Task: estimate the DFT-PBEsol result for a (11-20)-oriented surface of CoCuO₃ (space group R-3) (7.2-Å-thick slab).
Answer: mean nearest-neighbour (NN) spacing 1.813 Å, z_max − z_min of the slab's atomic positions 6.556 Å and minimum nearest-neighbour distance 1.686 Å

Q: What does r²SCAN+SOC give for a (1 0 1)-oriented surface of RhAuIn₄ (space group P4/mmm) (14.8-Å-thick slab)?
A: The work function is 4.17 eV.

Q: What does DFT-PBEsol give for a Zr atom occupying a Hf lattice site in ScHf₂Pt₉ (space group P4/mmm) (1 out of 8) (remark: doubtful)?
A: The DOS within ~0.4 eV of E_F is 0.370 states/eV per atom.

Task: estimate the DFT (r2SCAN) result for the (101) surface of La2NiAl4Ge2 (space group I4/mmm) (8.3 Å film).
Answer: work function 3.44 eV

Q: What does DFT (r2SCAN) give for the (101) surface of Ba3Mg2 (space group P4/mmm) (8.4 Å film)?
A: The mean nearest-neighbour (NN) spacing is 3.666 Å, the z_max − z_min of the slab's atomic positions is 7.825 Å and the minimum nearest-neighbour distance is 3.194 Å.

Task: estimate the r²SCAN-L result for ordered GaSe₀.₇₅S₀.₂₅ (space group C2/m) (remark: doubtful: it includes the strain energy of another functional's geometry).
Answer: formation energy -0.68 eV/atom

Task: estimate the HISS result for ZnIn₂SnO₆ (space group R3).
Answer: computed largest E_g near the Fermi energy 4.008 eV and computed energy of the lowest unoccupied state relative to the highest occupied state 4.008 eV

Q: What does hybrid DFT (HSE06) give for a (100) thin film of Fe₂CoPdNi₂ (roughly 11 angstroms thick, using the ordered phase's crystallographic axes, outermost nickel atoms replaced by manganese)?
A: The net magnetization is 2.10 Bohr magnetons per atom.